{"formula": "RbScO2", "sg": "P63/mmc", "case": "-1.5% biaxial strain in the (0001) plane", "xc": "HSEsol", "calculated minimum direct band gap [eV]": 5.517}